## Eu₁₂GeZn₆ (space group Im3̄, cubic)
PBE+U results
V/N: 33.4 Å³/atom

## C₅Si₄Sn (space group I4̄m2, tetragonal), -0.75% biaxial strain in the (100) plane
PET-MAD-S 1.6 (machine-learned potential) results
V/N: 11.2 Å³/atom

## ZrTi7Si8 (space group Amm2), -2.4% biaxial strain in the (100) plane
GGA-PBEsol results
lattice constant a: 3.725 Å
b lattice parameter: 14.60 Å
unit-cell parameter c: 8.462 Å
density: 4.699 g/cc
mean nearest-neighbour (NN) spacing: 2.591 Å
minimum first-shell distance around Si: 2.535 Å

## FeB-type TiSi (space group Pnma), +1.5% biaxial strain in the (001) plane
r²SCAN results
V/N: 15.1 Å³/atom

## TaMoCSi (space group R3m), +1.6% biaxial strain in the (0001) plane
r²SCAN results
V/N: 13.7 Å³/atom

## PbZrCl6 (space group Pmma)
optB88-vdW results
formation energy from the elements: -1.56 eV/atom

## ScGa2BN4 (space group P3m1)
r2SCAN+SOC results
formation energy from the elements: -0.74 eV/atom

## Cu6FeGeS8 (space group F-43m)
GGA-PBE results
magnetization M: 0.16 μ_B/atom

## GeSi₆Sn (space group P4̄2m, tetragonal), +2.25% uniaxial strain along [110], other dimensions held
WC results
remark: doubtful: the gap is so narrow that the bands may be crossed or inverted
calculated E_gap: 0.14 eV

## ZB gallium(III) arsenide, +1.5% biaxial strain in the (001) plane
GGA-PBE results
frequency of the lowest Γ-point optical mode (negative values denote imaginary frequencies): 256.3 cm^-1

## Ba₂O₆TiZr (space group P4/mmm, tetragonal), -0.75% biaxial strain in the (001) plane
GGA-PBE results
V/N: 13.9 Å³/atom

## L12 Co₃Pd
WC results
density of states within about 0.2 eV of the Fermi energy: 1.111 states/eV per atom
average vF: 3.242 10⁵ m/s
spin polarization near EF: -72.66 %
maximum local spin moment: 1.772 μB